First-principles data

ε-Ag3Sn [Pmmn], +2% biaxial strain in the (001) plane; HSE06; calculated Eg 0.00 eV; vs experiment: unstrained Ag3Sn (Pmmn): band gap 0 eV (a metal, no gap)
orthorhombic SrLaNaSSe₂ [Cmcm], lattice fixed to that of SrLaAgSSe₂; r²SCAN+D3(BJ)-ATM; calculated Eg 1.99 eV
orthorhombic AuSn [Pnma]; PBEsol; N(E) within ~0.2 eV of EF 0.419 states/eV per atom
rhombohedral Ba₃Lu₄O₉ [R3], -1.2% isotropic strain within the (101̄0) plane; r2SCAN; static dielectric constant ε0 23.8
Mn2IrGe [P4/mmm]; HSE06; magnetization M 1.95 μB/atom
hexagonal ScMoC₂ [P6₃/mmc]; PBEsol; wavenumber of the lowest-lying optical phonon at the Brillouin zone centre (negative if imaginary) 118.6 1/cm
In3Al2As4Sb [R3m]; HSE06; wavenumber of the lowest-lying optical phonon at the Brillouin zone centre (negative if imaginary) 30.69 1/cm
cubic Ti₂MoZn [Fm3̄m]; r2SCAN; calculated Eg 0.00 eV
rhombohedral YNi₂In [R3̄m]; PBEsol; directionally averaged resistivity–mean free path product 9.681 10⁻¹⁶ Ω m²; bulk resistivity × MFP, basal plane 7.987 10⁻¹⁶ Ω m²; c-axis resistivity–mean free path product 16.81 10⁻¹⁶ Ω m²; isotropic Poisson ratio (VRH) 0.294; aggregate compressional wave velocity VP 4.060 km/s; aggregate shear-wave velocity VS 2.191 km/s
tetragonal YRu₂Zn₂C [P4/mmm]; PBEsol; N(E) within ~0.2 eV of EF 0.471 states/eV per atom; shear modulus (VRH average) 90.40 GPa; aggregate Young's modulus Y (VRH) 231.7 GPa; c11 391.4 GPa; c12 95.83 GPa; c13 102.4 GPa
orthorhombic SrAuZn₂Sn [Imm2]; PBEsol; calculated Eg 0.00 eV
L21 Co₂FeSi; AM05 (remark: without LO-TO splitting); top zone-centre optical mode 338 1/cm
Sc2LuAlO6 [R-3]; PBEsol; direction-averaged n(0) 2.076; linear birefringence (e-ray index minus o-ray index) -0.234
cubic NbIr₇ [Fm3̄m], lattice fixed to that of ZrIr₇; HSE06; calculated Eg 0.00 eV
tetragonal Ca₄S₃Se [P4/mmm]; r²SCAN0; calculated Eg 4.21 eV
ErFe2Si2 [I4/mmm], +2% biaxial strain in the (001) plane; r2SCAN (remark: doubtful); N(E) within ~0.2 eV of EF 0.839 states/eV per atom; strain energy 6.276 meV per atom; average in-plane stress (tensile positive) 4.526 GPa